Simulation summary

Within r2SCAN, a Na atom occupying a Mg lattice site in Mg₂AgAlS₄ [I-42m, tetragonal] (site fraction 1/10) is found to have an a of 5.745 Å, a lattice parameter c of 10.76 Å, an average bond length at the dopant site (4 nearest neighbors) of 2.653 Å and a per-atom volume change ΔV/V0 of 1.071 %.
Within r2SCAN, Ti₄CO₅ [P-1, triclinic] is found to have an a of 2.987 Å, a lattice parameter b of 5.958 Å and a lattice parameter c of 6.493 Å.
Within r2SCAN, a Sn atom occupying an Al lattice site (next to 7 Ag and 5 Al) in Ag₅Al₇ [Cmmm, orthorhombic] (14.3% Sn substitution) is found to have an a of 5.817 Å, a lattice parameter b of 17.91 Å, a lattice parameter c of 3.966 Å, an average bond length at the dopant site (12 nearest neighbors) of 2.984 Å and a per-atom volume change ΔV/V0 of 5.121 %.
A Sb atom occupying an As lattice site in cadmium diarsenide [I4₁22, tetragonal] (site fraction 1/16) was studied in r2SCAN, where its a equals 8.093 Å, its lattice parameter c equals 4.734 Å, its average bond length at the dopant site (4 nearest neighbors) equals 2.744 Å and its per-atom volume change ΔV/V0 equals 1.515 %.
An Al atom occupying an In lattice site (site 4 of 6) in In₆GaAs₂Sb₅ [R3m, rhombohedral] (4.17% Al substitution) was studied in r2SCAN, where its a equals 4.502 Å, its lattice parameter c equals 77.16 Å, its average bond length at the dopant site (4 nearest neighbors) equals 2.679 Å and its per-atom volume change ΔV/V0 equals -0.699 %.
A Mn atom occupying a Fe lattice site (next to 4 Co, 4 Fe and 4 Ni) in Fe₅CoPd₂Ni₂ [P4/mmm, tetragonal] (10% Mn substitution) was studied in PBEsol, where its a equals 2.631 Å, its lattice parameter c equals 17.19 Å, its average bond length at the dopant site (12 nearest neighbors) equals 2.516 Å and its per-atom volume change ΔV/V0 equals 0.911 %.
A Sb atom occupying a Ge lattice site in Fe₆BGe₂ [P-62m, hexagonal] (site fraction 1/6) was studied in r2SCAN, where its a equals 6.348 Å, its lattice parameter c equals 3.006 Å, its average bond length at the dopant site (9 nearest neighbors) equals 2.580 Å and its per-atom volume change ΔV/V0 equals 2.530 %.
Within HSE06, Fr5Br4I [Immm] is found to have an a of 5.359 Å, a lattice parameter b of 7.618 Å, a lattice parameter c of 26.86 Å, a crystallographic density Dx of 4.731 g cm⁻³, a ⟨dNN⟩ of 3.753 Å and a shortest interatomic contact of 3.727 Å.
Within PBEsol, a S atom occupying an O lattice site (6-fold site) in lithium orthoantimonate [P2/c, monoclinic] (12.5% S substitution) is found to have an a of 5.314 Å, a lattice parameter b of 6.522 Å, a lattice parameter c of 5.216 Å, an average bond length at the dopant site (6 nearest neighbors) of 2.502 Å and a per-atom volume change ΔV/V0 of 13.82 %.
Within r2SCAN, a Pb atom occupying a Sb lattice site in Ca₆NiSb₂ [P-62m, hexagonal] (site fraction 1/12) is found to have an a of 8.305 Å, a lattice parameter c of 4.476 Å, an average bond length at the dopant site (9 nearest neighbors) of 3.316 Å and a per-atom volume change ΔV/V0 of 0.285 %.
Within r2SCAN, TlIn₄I₅ [Immm, orthorhombic] is found to have an a of 4.943 Å, a lattice parameter b of 6.989 Å and a lattice parameter c of 24.71 Å.
Within HSE06, CsBr₂ [C2/m, monoclinic] is found to have an a of 9.408 Å, a lattice parameter b of 6.860 Å, a lattice parameter c of 8.978 Å, a crystallographic density Dx of 3.356 g cm⁻³, a ⟨dNN⟩ of 2.998 Å and a lattice angle β of the conventional cell of 89.58 deg.
A Sb atom occupying a Bi lattice site in La₄Bi₂AsN₂ [C2/m, monoclinic] (site fraction 1/6) was studied in r2SCAN, where its a equals 16.43 Å, its lattice parameter b equals 4.242 Å, its lattice parameter c equals 9.242 Å, its avg. dopant–NN distance equals 2.868 Å and its per-atom volume change ΔV/V0 equals -0.361 %.
Within HSE06, an In atom occupying a Tl lattice site in NaSr₂TlCl₆ [R3, rhombohedral] (site fraction 1/4) is found to have an a of 7.504 Å, a lattice parameter c of 19.79 Å, an average bond length at the dopant site (6 nearest neighbors) of 3.229 Å and a per-atom volume change ΔV/V0 of -0.121 %.
Within r2SCAN, an O atom occupying a N lattice site (next to 2 Ti and 4 Zr) in HfZr₄TiN₆ [Pm, monoclinic] (site fraction 1/12) is found to have an a of 5.550 Å, a lattice parameter b of 3.204 Å, a lattice parameter c of 7.835 Å, an average bond length at the dopant site (6 nearest neighbors) of 2.341 Å and a per-atom volume change ΔV/V0 of 0.208 %.
Within r2SCAN, an In atom occupying a Si lattice site in Li₂CdSiS₄ [I-4, tetragonal] (site fraction 1/4) is found to have an a of 5.586 Å, a lattice parameter c of 10.94 Å, an average bond length at the dopant site (4 nearest neighbors) of 2.450 Å and a per-atom volume change ΔV/V0 of 2.306 %.
Sc₃RuAl₃Sn₂ [P-62m, hexagonal] was studied in r2SCAN, where its a equals 6.975 Å and its lattice parameter c equals 4.185 Å.
Within r2SCAN, a Li atom occupying a Ta lattice site in Ba₂LaTaO₆ [R-3, rhombohedral] (site fraction 1/4) is found to have an a of 6.167 Å, a lattice parameter c of 14.76 Å, an average bond length at the dopant site (6 nearest neighbors) of 2.149 Å and a per-atom volume change ΔV/V0 of 0.013 %.
Within rVV10, a Pb atom occupying an In lattice site in InSnGaF₆ [P3, trigonal] (16.7% Pb substitution) is found to have an a of 5.811 Å, a lattice parameter c of 4.894 Å, an average bond length at the dopant site (6 nearest neighbors) of 2.588 Å and a per-atom volume change ΔV/V0 of -2.047 %.
Within r2SCAN, a Fe atom occupying a Si lattice site in Hf₅Si₃ [P6₃/mcm, hexagonal] (16.7% Fe substitution) is found to have an a of 7.846 Å, a lattice parameter c of 5.541 Å, an average bond length at the dopant site (11 nearest neighbors) of 2.869 Å and a per-atom volume change ΔV/V0 of 0.544 %.
A Si atom occupying a Ga lattice site (site 3 of 5) in InGa₅As₄Sb₂ [Pmm2, orthorhombic] (site fraction 1/10) was studied in r2SCAN, where its a equals 4.201 Å, its lattice parameter b equals 4.171 Å, its lattice parameter c equals 17.65 Å, its average bond length at the dopant site (4 nearest neighbors) equals 2.507 Å and its per-atom volume change ΔV/V0 equals 0.457 %.
A Br atom occupying a F lattice site (next to 2 Cd) in Rb₂MgCdF₆ [P4/mmm, tetragonal] (site fraction 1/18) was studied in HSE06, where its a equals 5.995 Å, its lattice parameter c equals 4.650 Å, its average bond length at the dopant site (2 nearest neighbors) equals 2.593 Å and its per-atom volume change ΔV/V0 equals 7.744 %.
BaGa4O7 [P63/m] was studied in HSE06, where its a equals 5.083 Å, its lattice parameter c equals 13.70 Å, its crystallographic density Dx equals 5.724 g cm⁻³, its ⟨dNN⟩ equals 1.948 Å and its average distance d_avg from Ga to the 4 nearest atoms equals 1.912 Å.
Te substituting for Cl (next to 1 Ag) in Cs2AgAuCl6 [I4/mmm] (1 in 24) was studied in r2SCAN, where its a equals 7.364 Å, its lattice parameter c equals 11.28 Å, its avg. dopant–NN distance equals 2.576 Å and its per-atom volume change ΔV/V0 equals 2.109 %.
Within r2SCAN, a Ru atom occupying a Si lattice site in zinc-blende SiGe (site fraction 1/16) is found to have an a of 5.542 Å and a per-atom volume change ΔV/V0 of -0.084 %.
Within r2SCAN, MnRhCoSi [F-43m, cubic] is found to have an a of 5.796 Å, a crystallographic density Dx of 8.354 g cm⁻³, a ⟨dNN⟩ of 2.510 Å and an average distance d_avg from Co to the 8 nearest atoms of 2.510 Å.
A Ge atom occupying a Co lattice site in PtCoO₂ delafossite (site fraction 1/7) was studied in r2SCAN, where its a equals 2.841 Å, its lattice parameter c equals 17.92 Å, its average bond length at the dopant site (6 nearest neighbors) equals 1.898 Å and its per-atom volume change ΔV/V0 equals 1.703 %.
Bi substituting for Sn in SnPtO4 [P2/m] (1 in 4) was studied in r2SCAN, where its a equals 4.667 Å, its lattice parameter b equals 3.233 Å, its lattice parameter c equals 4.719 Å, its average bond length at the dopant site (6 nearest neighbors) equals 2.165 Å and its per-atom volume change ΔV/V0 equals 3.275 %.
Within r2SCAN, a Ga atom occupying a Cu lattice site (site 1 of 2) in orthorhombic Cu₃AsS₄ (site fraction 1/12) is found to have an a of 7.395 Å, a lattice parameter b of 6.440 Å, a lattice parameter c of 6.201 Å, an average bond length at the dopant site (4 nearest neighbors) of 2.310 Å and a per-atom volume change ΔV/V0 of 2.004 %.
A Sn atom occupying a Ga lattice site (site 2 of 2) in Ga₂AlB₂P₅ [Cm, monoclinic] (site fraction 1/10) was studied in r2SCAN, where its a equals 12.05 Å, its lattice parameter b equals 3.584 Å, its lattice parameter c equals 8.819 Å, its average bond length at the dopant site (4 nearest neighbors) equals 2.480 Å and its per-atom volume change ΔV/V0 equals 0.917 %.
Zn₅SSe₃Te [R3m, rhombohedral] was studied in r2SCAN, where its a equals 4.034 Å and its lattice parameter c equals 49.39 Å.
Within r2SCAN, a Pt atom occupying a Fe lattice site in LiLa₂FeO₆ [R-3, rhombohedral] (site fraction 1/4) (remark: not the ground state) is found to have an a of 5.491 Å, a lattice parameter c of 13.16 Å, an average bond length at the dopant site (6 nearest neighbors) of 1.964 Å and a per-atom volume change ΔV/V0 of 2.166 %.